Simulation summary

At the DFT (PBEsol) level, Ag7Zr6F31 (R-3) (+1% uniaxial strain along [11-20], other dimensions held) shows a strain-induced change in total energy of 0.505 meV atom⁻¹ and a uniaxial stress σ (positive in tension) of 1.294 GPa.
At the DFT (PBEsol) level, ordered PbS0.4Se0.2Te0.4 (I4mm, no. 107) (P = 6 GPa) shows an average volume per atom of 26.8 Å³/atom.
According to DFT (PBEsol), BaMgCu2P2 (P-3m1, no. 164) ((10-10) in-plane biaxial strain of +3%, no out-of-plane cell relaxation) has an electronic density of states near the Fermi level (within about 0.2 eV) of 0.121 states/eV per atom, a strain-induced change in total energy of 17.12 meV atom⁻¹ and a mean in-plane stress σ∥ (positive = tensile) of 4.748 GPa.
At the DFT (PBEsol) level, ordered Ba0.5Sr1.5Cd2Bi2S (Amm2, no. 38) (P = 3 GPa) shows an average volume per atom of 29.2 Å³/atom.